Relaxed structures from a DFT study of one HF molecule in amorphous GeO2

They can include metastable forms, forms that only their symmetry keeps from distorting, and reference structures, such as a clean host or a free molecule. Many lattices were held, and may come from another functional. Learned potentials proposed many of the starting structures, and made any amorphous part.

A cell of the film with one added HF (1 F, 36 Ge, 1 H and 72 O atoms), relaxed in r2SCAN+rVV10:
110
Lattice="11.8669 0.0564 -0.0506 0.0564 12.0589 -0.1648 -0.0507 -0.1647 12.2293" pbc="T T T"
Ge 8.61 6.647 -0.085
O 11.532 9.074 -0.133
O 1.782 0.389 0.136
Ge 11.752 7.261 0.107
Ge 7.926 3.463 0.232
O 7.747 5.187 0.301
O 10.23 6.471 0.514
O 4.945 7.228 0.552
O 1.069 6.056 0.827
O 7.801 7.92 0.821
Ge 6.147 8.481 0.778
O 2.273 3.442 0.993
Ge 11.562 9.772 1.465
O 3.777 11.188 1.639
Ge 2.173 11.907 1.597
O 7.571 2.834 1.816
O 10.054 10.399 2.045
O 11.802 8.067 2.059
O 0.928 10.787 2.099
O 5.853 9.28 2.305
Ge 2.54 2.89 2.622
O 2.054 1.215 2.842
Ge 4.409 10.09 2.863
O 4.249 3.091 2.98
O 9.123 0.773 3.103
O 3.05 8.992 3.059
Ge 8.005 2.094 3.317
Ge 9.616 11.259 3.517
Ge 11.165 7.463 3.62
O 9.441 7.74 3.621
O 2.376 6.405 3.689
O 1.522 3.638 3.837
O 11.475 5.771 3.905
O 6.504 1.561 4.055
O 8.253 10.366 4.182
Ge 2.214 8.058 4.254
O 4.982 10.948 4.27
Ge 5.068 2.514 4.417
O 8.818 3.258 4.356
Ge 1.255 5.246 4.4
O 0.471 8.368 4.61
O 10.891 11.202 4.742
Ge 8.624 8.768 4.813
O 3.956 1.484 5.304
O 5.488 3.959 5.323
O 7.106 8.14 5.377
Ge 4.067 11.827 5.485
O 2.516 11.028 5.634
O 2.815 8.268 5.881
Ge 9.149 2.984 6.05
O 9.906 8.838 6.029
O 1.552 5.294 6.118
Ge 10.826 10.319 6.284
O 9.764 1.413 6.543
O 10.407 4.115 6.473
O 7.528 5.638 6.594
Ge 6.471 4.23 6.755
Ge 2.231 9.68 6.773
Ge 6.908 7.261 6.883
O 7.639 2.952 6.972
O 0.528 10.083 7.084
O 4.694 11.603 7.078
O 5.185 7.058 7.181
O 7.364 0.021 7.265
O 10.052 11.11 7.648
Ge 1.453 6.065 7.674
Ge 8.97 0.458 7.795
Ge 11.15 4.018 8.062
O 1.182 7.758 8.052
O 7.735 8.161 8.117
Ge 6.019 11.866 8.133
O 5.435 4.384 8.153
O 3.243 9.559 8.191
H 0.751 11.358 8.168
O 0.629 2.834 8.276
O 11.8 5.601 8.32
Ge 4.641 5.93 8.432
O 2.926 5.631 8.509
F 1.266 -0.028 8.704
O 10.426 8.463 8.855
O 6.198 10.421 9.101
O 5.592 1.167 9.345
O 9.908 3.649 9.252
O 8.823 1.066 9.443
Ge 0.179 8.158 9.493
Ge 8.82 8.224 9.481
Ge 2.725 9.608 9.865
O 0.966 9.681 9.929
Ge 0.968 2.398 9.955
O 5.197 6.592 9.957
O 2.567 1.748 10.116
Ge 9.89 2.203 10.271
O 11.472 1.469 10.441
O 8.587 6.749 10.407
O 8.492 9.61 10.517
O 3.589 10.999 10.464
O 0.257 6.854 10.662
Ge 6.924 10.371 10.692
O 0.834 3.895 10.893
O 3.018 8.187 10.872
Ge 5.964 1.236 11.062
Ge 3.047 0.501 11.24
O 6.643 2.806 11.332
Ge 4.046 6.818 11.268
O 3.273 5.265 11.439
O 7.041 -0.081 11.555
O 5.839 9.401 11.656
O 9.4 2.649 11.889
O 4.488 1.134 12.01
Ge 1.815 4.617 12.151

A cell of the film with one added HF (1 F, 36 Ge, 1 H and 72 O atoms), relaxed in r2SCAN+rVV10:
110
Lattice="12.3282 -0.2045 -0.2751 -0.2056 11.8077 -0.1257 -0.2774 -0.1251 11.403" pbc="T T T"
O 7.567 10.139 -0.012
O 10.741 0.072 0.07
O 0.959 1.55 0.221
O 3.464 6.522 0.218
O 7.398 1.316 0.426
O 5.725 8.073 0.384
Ge 7.409 8.483 0.609
O 11.228 3.219 0.738
Ge 10.076 4.528 0.674
O 0.706 10.674 0.865
Ge 1.319 9.062 0.968
O 4.661 2.893 1.088
O 0.808 5.717 1.122
Ge 4.198 7.803 1.197
O 8.568 3.866 1.298
O 3.047 9.145 1.326
Ge 0.26 2.467 1.561
O 10.478 5.988 1.609
Ge 10.502 0.236 1.827
Ge 8.034 2.254 1.766
Ge 12.15 6.387 2.015
O 0.322 8.269 2.216
O 7.968 8.347 2.235
O 10.308 10.378 2.221
O 1.557 3.288 2.344
O 11.945 1.066 2.413
O 9.195 1.173 2.492
O 4.83 0.305 2.568
Ge 5.075 2.062 2.583
O 6.758 2.441 2.941
O 4.689 7.54 2.862
O 2.993 5.502 2.979
Ge 1.61 4.593 3.522
Ge 8.918 7.879 3.623
O 0.231 5.67 3.741
O 5.979 9.917 3.744
Ge 11.071 9.947 3.74
O 5.729 5.047 3.79
O 10.63 8.22 3.782
O 4.122 2.785 3.85
Ge 4.345 6.153 3.871
O 8.583 6.173 3.887
Ge 4.746 11.149 3.91
O 0.471 10.253 4.077
O 3.283 10.276 4.331
O 2.033 0.886 4.526
Ge 7.096 5.71 4.682
O 10.319 11.181 4.759
O 8.3 8.891 4.943
Ge 1.793 11.015 4.901
Ge 2.868 2.349 4.993
O 1.837 3.762 5.058
O 6.172 7.196 5.118
Ge 6.559 8.936 5.08
O 5.495 0.459 5.279
O 3.578 6.499 5.458
H 2.325 7.513 5.526
F 1.568 8.116 5.6
O 7.615 4.617 5.937
Ge 10.779 -0.182 6.55
O 3.561 2.122 6.587
O 5.894 9.614 6.552
O 1.722 10.813 6.645
O -0.039 0.956 6.844
Ge 5.057 1.211 6.787
O 4.96 4.488 6.831
Ge 4.195 6.043 7.073
O 9.537 0.901 7.193
O 6.477 2.186 7.178
Ge 6.574 3.946 7.201
O 10.531 10.053 7.209
O 3.365 8.471 7.387
Ge 1.952 9.446 7.734
O 1.174 3.423 7.817
O 9.85 3.783 7.795
O 5.452 7.021 7.847
Ge 5.055 8.739 7.828
O 4.584 0.043 8.006
O 2.82 5.754 8.088
O 0.437 8.67 8.138
Ge 0.573 1.827 8.242
O 9.109 6.583 8.297
Ge 9.908 2.127 8.407
Ge 11.472 9.44 8.554
O 7.262 4.506 8.711
O 7.939 9.155 8.702
Ge 8.975 4.911 8.835
Ge 2.173 4.353 8.911
O 1.96 1.166 9.021
O 11.513 1.813 9.056
O 7.229 0.013 9.235
Ge 3.284 0.054 9.21
O 2.47 10.241 9.242
O 5.281 9.564 9.344
Ge 8.914 7.89 9.448
O -0.254 11.132 9.559
O 8.765 2.242 9.745
O 10.517 8.572 9.734
Ge 6.898 10.192 9.684
O 5.809 2.547 9.852
O 3.329 3.571 9.969
O 1.032 5.167 9.962
Ge 7.209 1.523 10.115
O 9.665 4.98 10.44
O 3.95 0.659 10.714
Ge 4.311 2.386 10.79
O 8.133 7.364 10.94
O 0.885 7.926 10.926
Ge 1.471 6.275 11.214
Ge -0.152 -0.102 11.329

A cell of the film with one added HF (1 F, 36 Ge, 1 H and 72 O atoms), relaxed in r2SCAN+rVV10:
110
Lattice="12.3282 -0.2045 -0.2751 -0.2056 11.8077 -0.1257 -0.2774 -0.1251 11.403" pbc="T T T"
O 7.604 10.036 -0.088
O 10.756 0.071 0.091
O 0.96 1.559 0.231
O 3.461 6.5 0.206
O 5.67 8.196 0.349
O 7.437 1.261 0.438
Ge 7.393 8.383 0.566
Ge 10.107 4.517 0.667
O 11.186 3.167 0.831
O 0.749 10.682 0.849
Ge 1.318 9.053 0.96
O 4.703 2.958 1.101
O 0.774 5.731 1.123
F 6.872 5.841 1.248
Ge 4.206 7.766 1.198
O 8.549 3.864 1.262
H 7.444 5.068 1.286
O 3.027 9.084 1.378
Ge 0.273 2.453 1.591
O 10.459 5.971 1.622
Ge 10.535 0.222 1.85
Ge 8.048 2.217 1.767
Ge 12.128 6.41 2.02
O 0.268 8.3 2.193
O 8.049 8.404 2.166
O 10.378 10.361 2.227
O 11.989 1.031 2.436
O 1.55 3.31 2.356
O 9.242 1.193 2.509
O 4.817 0.344 2.571
Ge 5.079 2.096 2.589
O 4.747 7.486 2.841
O 6.777 2.448 2.937
O 3.013 5.486 2.928
Ge 1.618 4.634 3.521
Ge 8.9 7.873 3.589
O 0.244 5.718 3.75
O 5.94 9.929 3.696
O 10.616 8.195 3.794
Ge 11.085 9.915 3.768
O 4.112 2.792 3.859
O 5.731 4.992 3.853
Ge 4.354 6.117 3.862
O 8.569 6.168 3.88
Ge 4.738 11.182 3.911
O 0.483 10.129 4.272
O 3.261 10.347 4.361
O 1.952 0.925 4.524
Ge 7.089 5.718 4.7
O 10.33 11.187 4.742
O 8.279 8.917 4.884
Ge 2.838 2.369 4.984
Ge 6.537 8.949 5.025
Ge 1.777 11.075 4.954
O 1.827 3.792 5.055
O 6.171 7.21 5.094
O 5.524 0.475 5.283
O 3.578 6.401 5.423
O 7.595 4.675 6.003
Ge 10.778 -0.179 6.536
O 5.857 9.626 6.49
O 3.534 2.091 6.567
O 1.741 10.887 6.704
O -0.043 0.965 6.844
Ge 5.065 1.24 6.78
O 4.921 4.429 6.971
Ge 4.144 6 7.034
O 9.531 0.887 7.189
O 6.489 2.201 7.189
O 10.531 10.051 7.186
Ge 6.569 3.966 7.26
O 3.284 8.547 7.294
Ge 4.992 8.737 7.74
O 1.184 3.421 7.814
O 9.842 3.755 7.781
O 5.376 7.025 7.79
Ge 1.967 9.551 7.834
O 4.598 0.097 8.029
O 2.774 5.778 8.08
O 0.457 8.723 8.127
Ge 0.574 1.832 8.245
O 9.177 6.561 8.276
Ge 9.907 2.106 8.406
Ge 11.455 9.45 8.546
O 7.922 9.112 8.627
O 7.289 4.518 8.761
Ge 9.006 4.902 8.831
Ge 2.178 4.361 8.907
O 1.943 1.173 9.06
O 11.513 1.81 9.057
O 7.223 -0.028 9.232
Ge 3.314 0.122 9.243
O 5.253 9.547 9.262
O 2.511 10.302 9.331
Ge 8.904 7.876 9.405
Ge 6.878 10.129 9.634
O -0.264 11.136 9.558
O 10.499 8.578 9.717
O 8.779 2.2 9.756
O 5.87 2.558 9.892
O 3.382 3.589 9.921
O 1.033 5.121 9.995
Ge 7.227 1.471 10.122
O 9.74 4.926 10.423
O 3.973 0.722 10.747
Ge 4.354 2.445 10.803
O 8.113 7.285 10.864
O 0.888 7.916 10.917
Ge 1.468 6.262 11.219
Ge -0.141 -0.098 11.331

A cell of the film with one added HF (1 F, 36 Ge, 1 H and 72 O atoms), relaxed in r2SCAN+rVV10:
110
Lattice="12.3282 -0.2045 -0.2751 -0.2056 11.8077 -0.1257 -0.2774 -0.1251 11.403" pbc="T T T"
O 7.605 10.088 -0.09
O 10.754 0.056 0.082
O 0.957 1.557 0.233
O 3.455 6.513 0.188
O 5.687 8.164 0.346
O 7.38 1.294 0.436
Ge 7.395 8.442 0.549
Ge 10.075 4.516 0.693
O 11.227 3.211 0.771
O 0.751 10.685 0.869
Ge 1.326 9.057 0.976
O 4.685 2.969 1.113
O 0.794 5.734 1.127
Ge 4.209 7.763 1.187
O 8.571 3.839 1.305
O 3.04 9.087 1.386
Ge 0.264 2.463 1.583
O 10.464 5.983 1.621
Ge 10.518 0.217 1.839
Ge 8.036 2.228 1.772
Ge 12.134 6.404 2.017
O 0.282 8.295 2.206
O 7.997 8.29 2.161
O 10.366 10.356 2.228
O 11.955 1.052 2.429
O 1.547 3.294 2.372
O 9.195 1.137 2.49
O 4.786 0.341 2.573
Ge 5.075 2.092 2.587
O 4.774 7.456 2.816
O 3.019 5.472 2.925
O 6.769 2.408 2.958
Ge 1.619 4.628 3.521
Ge 8.91 7.869 3.586
O 0.249 5.714 3.749
O 5.922 9.919 3.686
O 5.761 4.999 3.822
O 10.621 8.2 3.791
Ge 11.081 9.923 3.768
O 4.121 2.791 3.87
Ge 4.363 6.101 3.851
O 8.597 6.168 3.912
Ge 4.725 11.177 3.907
O 0.478 10.138 4.268
O 3.253 10.34 4.368
O 1.948 0.926 4.529
Ge 7.103 5.72 4.698
O 10.324 11.187 4.751
O 8.28 8.938 4.855
Ge 2.84 2.369 4.986
Ge 6.539 8.951 5.016
Ge 1.773 11.076 4.958
O 1.838 3.799 5.062
O 6.184 7.211 5.095
O 5.522 0.45 5.292
O 3.596 6.403 5.413
O 7.593 4.683 6.016
Ge 10.779 -0.182 6.544
O 5.881 9.621 6.494
O 3.537 2.085 6.569
O 1.735 10.889 6.708
O -0.05 0.973 6.846
Ge 5.064 1.228 6.781
O 4.91 4.426 6.983
Ge 4.142 6.005 7.03
O 9.527 0.875 7.206
O 6.498 2.196 7.162
Ge 6.558 3.953 7.243
O 10.548 10.045 7.19
O 3.301 8.556 7.299
Ge 5.009 8.735 7.74
O 1.176 3.425 7.812
O 9.811 3.749 7.783
O 5.381 7.019 7.791
Ge 1.985 9.563 7.844
O 4.603 0.096 8.042
O 2.764 5.788 8.065
O 0.48 8.723 8.136
Ge 0.573 1.836 8.247
O 9.156 6.558 8.273
Ge 9.899 2.1 8.418
Ge 11.472 9.444 8.55
O 7.953 9.131 8.627
O 7.268 4.538 8.759
Ge 9.01 4.903 8.843
Ge 2.167 4.375 8.901
O 1.936 1.163 9.055
O 11.51 1.819 9.059
O 7.247 -0.012 9.217
Ge 3.323 0.14 9.265
O 5.282 9.538 9.265
O 2.534 10.31 9.341
Ge 8.916 7.879 9.403
Ge 6.898 10.15 9.616
O -0.256 11.129 9.568
O 10.517 8.558 9.714
O 8.765 2.219 9.761
O 5.845 2.53 9.823
O 3.354 3.582 9.91
O 1.019 5.149 9.976
Ge 7.216 1.477 10.125
H 6.35 4.854 10.155
O 9.693 4.951 10.446
O 3.972 0.761 10.76
Ge 4.366 2.49 10.809
O 8.098 7.316 10.86
O 0.884 7.933 10.925
F 5.876 5.024 10.965
Ge 1.461 6.275 11.212
Ge -0.137 -0.103 11.339

A cell of the film with one added HF (1 F, 36 Ge, 1 H and 72 O atoms), relaxed in r2SCAN+rVV10:
110
Lattice="12.3282 -0.2045 -0.2751 -0.2056 11.8077 -0.1257 -0.2774 -0.1251 11.403" pbc="T T T"
O 7.532 10.09 -0.036
O 10.746 0.037 0.075
O 0.952 1.557 0.241
O 3.442 6.495 0.206
O 5.712 8.014 0.351
O 7.381 1.3 0.457
Ge 7.392 8.431 0.575
O 11.205 3.187 0.748
Ge 10.075 4.511 0.668
Ge 1.323 9.056 0.947
O 0.74 10.68 0.855
O 4.691 2.964 1.111
O 8.514 3.841 1.129
O 0.773 5.719 1.116
Ge 4.192 7.763 1.187
O 3.047 9.111 1.324
Ge 0.242 2.459 1.59
O 10.455 5.962 1.642
Ge 10.505 0.208 1.831
Ge 8.062 2.26 1.773
Ge 12.131 6.402 2.009
O 7.952 8.237 2.202
O 0.293 8.288 2.187
O 10.352 10.345 2.225
O 11.953 1.025 2.419
O 1.52 3.292 2.385
O 9.182 1.124 2.48
O 4.836 0.354 2.576
Ge 5.107 2.108 2.595
O 4.703 7.504 2.844
O 3.011 5.457 2.926
O 6.793 2.469 2.957
Ge 1.604 4.625 3.532
F 9.858 3.827 3.598
Ge 8.924 7.874 3.6
O 5.949 9.926 3.698
H 9.603 4.73 3.758
O 5.76 5.037 3.771
O 0.259 5.744 3.756
Ge 4.341 6.114 3.849
O 10.636 8.195 3.785
Ge 11.095 9.926 3.757
O 4.138 2.794 3.875
Ge 4.748 11.185 3.908
O 8.62 6.158 3.956
O 0.492 10.14 4.249
O 3.268 10.348 4.345
O 1.962 0.93 4.52
Ge 7.083 5.711 4.707
O 10.332 11.178 4.744
O 8.296 8.923 4.879
Ge 1.787 11.079 4.944
Ge 2.851 2.372 4.985
Ge 6.552 8.956 5.031
O 1.846 3.8 5.07
O 6.199 7.215 5.093
O 5.538 0.45 5.3
O 3.601 6.404 5.423
O 7.588 4.654 5.991
Ge 10.778 -0.175 6.535
O 5.887 9.619 6.508
O 3.542 2.08 6.569
O 1.751 10.882 6.692
O -0.037 0.956 6.844
Ge 5.07 1.226 6.788
O 4.933 4.425 6.95
Ge 4.157 5.995 7.036
O 9.53 0.892 7.186
O 6.496 2.188 7.188
O 10.526 10.057 7.193
Ge 6.575 3.948 7.264
O 3.299 8.55 7.298
O 1.186 3.417 7.809
O 9.841 3.766 7.791
O 5.387 7.022 7.792
Ge 5.004 8.735 7.751
Ge 1.975 9.554 7.83
O 4.598 0.083 8.037
O 2.786 5.771 8.078
O 0.462 8.728 8.115
Ge 0.572 1.831 8.243
O 9.136 6.573 8.28
Ge 9.9 2.112 8.406
Ge 11.462 9.453 8.543
O 7.939 9.148 8.682
O 7.288 4.518 8.758
Ge 9.007 4.909 8.848
Ge 2.174 4.358 8.906
O 1.945 1.175 9.056
O 11.508 1.806 9.051
O 7.211 -0.001 9.257
Ge 3.313 0.125 9.251
O 5.261 9.533 9.283
O 2.515 10.301 9.331
Ge 8.915 7.883 9.423
O -0.248 11.132 9.56
O 10.519 8.568 9.716
Ge 6.868 10.162 9.657
O 8.773 2.212 9.756
O 5.842 2.563 9.866
O 3.357 3.595 9.95
O 1.018 5.136 9.968
Ge 7.216 1.505 10.149
O 9.75 4.986 10.43
O 3.966 0.725 10.757
Ge 4.348 2.449 10.813
O 8.136 7.332 10.907
O 0.882 7.917 10.907
Ge 1.45 6.259 11.207
Ge -0.143 -0.098 11.331
